r²SCAN run on kagome FeGe, (10-11) slab, Ge-terminated, with FeGe beneath finished: electron work function = 4.7 eV
r²SCAN run on tetragonal NiCaSiN (space group P4/nmm), (001) slab, CaN-terminated, with Si beneath finished: electron work function = 2.1 eV
r²SCAN run on cubic RhNi4Nb (space group F-43m), (110) slab, terminated by half a plane of Ni, with NbNi2Rh beneath finished: electron work function = 4.4 eV
r²SCAN run on PtSi (space group P4/nmm), (110) surface, ending in PtSi over PtSi finished: electron work function = 4.9 eV [experiment: PtSi (Pnma): work function = 4.97 eV]
r²SCAN run on NbRu (space group P4/mmm), (101) surface, ending in NbRu over NbRu finished: electron work function = 4.3 eV
r2SCAN+rVV10 run on rhombohedral ZrSrAs2 (space group R-3m), (10-11) slab, As-terminated, with Zr beneath finished: electron work function = 5.2 eV
r²SCAN run on Ti2Se (space group Pnnm), (100) surface, ending in Se over TiSe finished: electron work function = 3.9 eV
r²SCAN run on tetragonal Ti5Si4 (space group P4_12_12), (001) slab, Ti-terminated, with Ti and Si beneath finished: electron work function = 3.5 eV
r²SCAN run on C11b CuZr2, (101) slab, Zr-terminated, with Zr beneath finished: electron work function = 3.5 eV
r²SCAN run on monoclinic In3Ni2La3 (space group C2/m), (100) slab, LaIn-terminated, with In beneath finished: electron work function = 2.8 eV
r²SCAN run on hexagonal Ir3ZrB4 (space group P6_3/m), (11-20) slab, terminated by half a plane of B, with half a plane of Ir and Ir beneath finished: electron work function = 4.8 eV
r²SCAN run on B2 MgLa, (100) slab, Mg-terminated, with La beneath finished: electron work function = 3.5 eV